Calculated properties

a-InGaZnO4, O atom (neighbours Zn at 1.90 Å (which has 4 O), Zn at 1.97 Å (5 O), In at 2.11 Å (6 O), Zn at 2.26 Å (5 O)), pristine, quenched model 3
functional: HSE06 ΔSCF on r2SCAN geometries
remark: not checked against measurements; a learned potential made the glass
core-level O 1s binding-energy shift (relative to its element's mean in the defect-free film): -0.81 eV

amorphous In-Ga-O with In:Ga = 1:1, O atom (of a hydroxyl; neighbours Ga at 1.89 Å (which has 4 O), In at 2.28 Å (6 O); H at 0.971 Å; 0.97 Å from the defect) at an O vacancy holding two H (charge +2; as one H on metal and a hydroxyl; the missing O was bonded to 1 In and 2 Ga; nearest metals Ga at 1.8 Å, Ga at 1.9 Å, In at 2.4 Å, Ga at 3.4 Å and In at 3.8 Å)
functional: HSE06 ΔSCF on r2SCAN geometries
remark: a learned potential made the glass; without the cell's charged background, about 0.2 eV higher per unit of positive charge
core-level O 1s binding-energy shift (relative to its element's mean in the defect-free film): 1.39 eV

4H-carborundum, O–O complex (O(C)–O(i)), 4H polytype, charge 0, on the C site with 4 Si at 1.89 Å, atom: O with 2 Si at 1.62 Å, part of the defect, the lower in binding energy of 2 such
functional: r2SCAN ΔSCF
remark: such values missed their lab check
core-level O 1s binding-energy shift (relative to O on C's site at charge +2): -3.32 eV
initial-state part of the O 1s shift (relative to O on C's site at charge +2): -4.27 eV
final-state (screening) part of the O 1s shift (relative to O on C's site at charge +2): 0.95 eV

TiN(100) (clean surface), O atom (in OH; bonded to H, and to Ti of the surface; donating an H bond to O) of reacted MeSO3H (split into CH3O2S (on Ti) and OH (on Ti)), surface coverage 0.86 nm⁻²
functional: RPBE ΔSCF on r2SCAN+rVV10 geometries
remark: not checked against measurements; other products may be lower
core-level O 1s binding-energy shift (relative to O bonded to H and S in gaseous MeSO3H, after adding the adsorbate-free surface's work function): -6.70 eV

a-InGaZnO (In:Ga:Zn = 4:2:3), O atom (of a hydroxyl; neighbours Ga at 1.93 Å (which has 4 O), In at 2.28 Å (6 O); H at 1.010 Å; 1.01 Å from the defect) at interstitial H (charge +1; as a hydroxyl; nearest metals Ga at 2.4 Å, In at 2.7 Å, Ga at 2.8 Å, In at 2.8 Å and In at 2.8 Å)
functional: r2SCAN ΔSCF
remark: a learned potential made the glass; without the cell's charged background, about 0.2 eV higher per unit of positive charge
core-level O 1s binding-energy shift (relative to its element's mean in the defect-free film): 1.49 eV

amorphous Ga-Zn oxide (Ga:Zn = 1:5), O atom (neighbours Zn at 1.90 Å (which has 4 O), Zn at 1.91 Å (4 O), Zn at 1.93 Å (4 O); 2.64 Å from the defect) at interstitial H (charge -1; as H on metal; nearest metals Zn at 1.6 Å, Zn at 1.7 Å, Zn at 2.2 Å, Zn at 2.8 Å and Zn at 3.2 Å)
functional: r2SCAN ΔSCF
remark: not checked against measurements; a learned potential made the glass; usually not the lowest form at this charge; includes a lasting rearrangement of the glass; without the cell's charged background, about 0.2 eV higher per unit of positive charge
core-level O 1s binding-energy shift (relative to its element's mean in the defect-free film): -0.88 eV

amorphous In-Ga-Zn oxide (In:Ga:Zn = 1:1:2), O atom (neighbours Ga at 1.86 Å (which has 4 O), Zn at 1.93 Å (4 O), In at 2.08 Å (4 O); 2.6 Å from the defect) at interstitial H (charge -1; as H on metal; nearest metals Zn at 1.7 Å, In at 1.9 Å, Ga at 2.9 Å, Zn at 3.4 Å and Zn at 3.5 Å)
functional: LAK ΔSCF on r2SCAN geometries
remark: not checked against measurements; a learned potential made the glass; usually not the lowest form at this charge; without the cell's charged background, about 0.2 eV higher per unit of positive charge
core-level O 1s binding-energy shift (relative to its element's mean in the defect-free film): -0.02 eV

α-quartz silicon(IV) oxide [P3221, no. 154], P–Zr complex (PSi–ZrSi), charge +1, atom: O with 1 P at 1.51 Å and 1 Zr at 2.03 Å, 1.5 Å from the defect
functional: HSE06 ΔSCF on r2SCAN geometries
remark: such values missed their lab check
core-level O 1s binding-energy shift (relative to the perfect crystal): 1.53 eV